Simulation summary

We ran RPBE on SiC (space group P63mc, no. 186) (polytype 4H, tensile axis [2-1-10], other σij = 0) and found that its true stress at 30% tensile strain is 53.4 GPa, its true stress at 32.5% tensile strain is 53.0 GPa and its true stress at 35% tensile strain is 52.3 GPa. We ran DFT (PBEsol) on Ge (space group Fd-3m, no. 227) (stretched along [100] with all other stress components relaxed to a constant 2 GPa hydrostatic tension, stress and strain in excess of their hydrostatic values) and found that its true stress at 15% tensile strain is 11.1 GPa, its true stress at 17.5% tensile strain is 12.3 GPa, its true stress at 20% tensile strain is 13.2 GPa, its true stress at 22.5% tensile strain is 13.9 GPa, its true stress at 25% tensile strain is 14.1 GPa and its true stress at 27.5% tensile strain is 13.7 GPa.